Simulation summary

Crystal & Symmetry & System & Theory & Remark & Result \\
\hline
IrAl$_2$ & P$\bar{6}$2m, #189 & - & PET-OMAD-S (machine-learned potential) & - & mean atomic volume 14.3 Å³/atom \\
rock-salt InP & - & - & MGGAC & - & DOS within ~0.4 eV of E$_F$ 0.410 states/eV per atom \\
SrZnSi & P6$_3$/mmc, #194 & neutral strontium vacancy (VSr), 24 atoms per supercell, pure elements as reference & DFT-r2SCAN & - & formation energy 3.66 eV \\
LaScPd$_2$Ga$_2$ & - & film with its surfaces parallel to the (10$\bar{1}$0) planes, ≈12 Å thick, Ga → Al substitution at the outermost Ga sites & DFT-PBEsol & - & average nearest-neighbor distance ⟨d$_{NN}$⟩ 2.667 Å; geometric thickness (center to center of the outermost atoms) 10.34 Å; substituent–host nearest-neighbor distance in the film 2.458 Å \\
BaZnO$_2$ & Cmcm, #63 & - & DFT-PBEsol & - & Voigt–Reuss–Hill shear modulus 47.57 GPa; Young's modulus E in the Hill approximation 123.3 GPa; ν (Hill average) 0.296; polycrystalline longitudinal elastic wave velocity v$_l$ 5.054 km/s; polycrystalline transverse sound velocity 2.718 km/s; Debye temperature from elastic constants 365.3 K \\
NaBiZr$_2$O$_6$ & R3, #146 & lead substitutional on bismuth (PbBi), 1 out of 4 & DFT-HSE06 & - & substitution energy E$_{sub}$ 1.40 eV \\
ScZnSn & Pnma, #62 & - & DFT-r2SCAN & - & DOS within ~0.4 eV of E$_F$ 0.496 states/eV per atom \\
ordered Mg$_{0.5}$Cd$_{0.5}$Te(110) slab & Pmc2$_1$, #26 & 15.8 Å slab & DFT-HSE06 & - & average nearest-neighbor distance ⟨d$_{NN}$⟩ 2.770 Å; film thickness t from the outermost nuclear positions 13.79 Å; smallest interatomic separation 2.673 Å \\
Ba$_4$Zn$_3$Al & Pmm2, #25 & - & DFT-PBEsol & - & mean atomic volume 33.4 Å³/atom \\
Y$_6$C$_2$NTe$_3$ & C2/m, #12 & - & SOGGA & - & DOS within ~0.4 eV of E$_F$ 0.262 states/eV per atom \\
Y$_2$Sc$_2$BBr$_5$ & C2/m, #12 & selenium substitutional on bromine (SeBr) (next to 3 Sc and 1 Y), 1 out of 15 & DFT-HSE06 & - & substitution energy E$_{sub}$ -0.45 eV \\
Ga2Al3P3Sb2 & Imm2 & - & DFT-HSE06 & - & theoretical minimum direct energy gap 1.486 eV \\
LaFe & R$\bar{3}$m, #166 & zirconium substitutional on lanthanum (ZrLa), 1 out of 14 & DFT-PBEsol & - & DOS within ~0.4 eV of E$_F$ 1.210 states/eV per atom; spin polarization P close to the Fermi level -7.10 %; total spin moment per cell 15.37 μ_B; largest atomic spin magnetic moment 1.173 μ_B \\
YSc2Al3N6 & P-3m1 & neutral Sc-on-Y antisite, 48-atom cell, from the pure elements & DFT-r2SCAN & - & formation energy -1.25 eV \\
Ag$_4$GeSb$_3$Te$_8$ & R$\bar{3}$m, #166 & selenium substitutional on tellurium (SeTe) (next to 3 Ag and 3 Sb), 1 out of 16 & r2SCAN+SOC & doubtful: it includes the strain energy of another functional's geometry & substitution energy E$_{sub}$ -0.19 eV \\
Pb$_3$CdSSe$_3$ & Cm, #8 & - & DFT (LDA) & doubtful & conduction-band effective mass 0.20 m0 \\
Ir$_2$Cu$_3$Al$_5$ & C2/m, #12 & neutral aluminum vacancy (VAl) (next to 5 Al, 4 Cu and 2 Ir), 30-atom supercell & DFT (LDA) & - & DOS within ~0.4 eV of E$_F$ 0.346 states/eV per atom \\
tetragonal zircon BiVO4 & I41/amd & Mg substituting for Bi, 1 in 6 & optB88-vdW & doubtful: it includes the strain energy of another functional's geometry & substitution energy E$_{sub}$ -0.76 eV \\
BaFeO$_6$I(11$\bar{2}$0) slab & P312, #149 & 5.2 Å slab & DFT-r2SCAN & not the ground state & magnetic moment 0.33 Bohr magnetons per atom \\
ordered Sr$_{0.7}$Ca$_{0.3}$ & C2/m, #12 & scandium substitutional on strontium (ScSr) (site 3 of 4), 2.86% Sc-doped & DFT-r2SCAN & - & DOS within ~0.4 eV of E$_F$ 1.231 states/eV per atom \\
ordered Si$_{0.5}$Ge$_{0.3}$Sn$_{0.2}$ & Cm, #8 & - & DFT-PBEsol & - & formation energy per atom 0.07 eV per atom \\
beta-AgAlO$_2$(100) slab & - & 13.4 Å slab & DFT-HSE06 & - & average nearest-neighbor distance ⟨d$_{NN}$⟩ 1.864 Å; film thickness t from the outermost nuclear positions 12.22 Å; smallest interatomic separation 1.688 Å \\
Nb2Ru3In & P4/mmm & neutral In vacancy, 24-atom cell, from the pure elements & DFT-HSE06 & doubtful: it includes the strain energy of another functional's geometry & formation energy 1.31 eV \\
HfTaC$_2$(001) slab & P4/nmm, #129 & 9.0 Å slab & SevenNet-l3i5 (machine-learned potential) & - & surface energy 1.78 J m-2 \\
Ta$_3$GeSi$_5$ & - & film with its surfaces parallel to the (001) planes, t$_{film}$ ≈ 13 Å, surface ∥ parent {0001}_hex, Ga replacing the outermost Si & DFT-PBEsol & - & average nearest-neighbor distance ⟨d$_{NN}$⟩ 2.600 Å; geometric thickness (center to center of the outermost atoms) 11.48 Å; substituent–host nearest-neighbor distance in the film 2.718 Å \\
Zr$_5$TiZn$_6$(010) slab & Cmmm, #65 & 20.7 Å slab & r2SCAN+rVV10 & - & surface energy 2.06 J m-2 \\
TiVO4 & - & (010) film, about 8 Å thick ({100} on the underlying tetragonal axes) & DFT-HSE06 & - & largest atomic spin magnetic moment 0.829 μ_B \\
GaAl$_4$N$_2$As$_3$ & R3m, #160 & - & PET-OMAD-S (machine-learned potential) & - & bulk elastic modulus 88 GPa \\
Ca$_2$Pd$_2$Bi & - & film with its surfaces parallel to the (100) planes, slab thickness of about 8 Å, indexed in the ordered cell, Ca atoms nearest the surface replaced with Ba & DFT-r2SCAN & - & work function Φ 1.87 eV \\
Sr3Pd2Sn3 & C2/m & (010) surface, 9.3 Å film & DFT-PBEsol & - & work function Φ 2.89 eV \\
Ti5Sb3 & I4/mcm & (101) surface, 7.2 Å film & DFT (LDA) & - & DOS within ~0.2 eV of E$_F$ 1.174 states/eV per atom \\
Cs2PtF4Cl2 & I4/mmm & - & PET-MAD-S 1.6+D3(BJ) (machine-learned potential) & - & mean atomic volume 22.1 Å³/atom \\